When SiOC(CF₃)(CHC(CF₃)(O))/Ir(100) is calculated with RPBE//rev-vdW-DF2 (remark: the same calculation in rev-vdW-DF2 missed its lab check; some starts fell apart, so it may be short-lived), the formation energy relative to H₂O(g), CH₄(g), SiH₄(g), HF(g) and H₂(g) is 9.40 eV.

We ran r2SCAN+rVV10//rev-vdW-DF2 on SiH₃ adsorbed on Br-precovered Mo(321) with 6.3 Br atoms per nm² (cell cross-section 1.11 nm^2) (remark: the same calculation in rev-vdW-DF2 missed its lab check on clean surfaces; the layer rearranges into a higher form than its reference, and a lower one may exist) and found that its formation energy w.r.t. SiH₄(g) + H₂(g) is -1.84 eV and its coverage-induced change in adsorption energy from the clean surface (positive if weaker) is 0.90 eV.